Calculated properties

formula & symmetry & case & method & electron affinity χ [eV] \\
\hline
Al2CTe & R3m, no. 160 & (11-20)-oriented surface, 9.1 Å film & GGA-PBEsol & 4.03 \\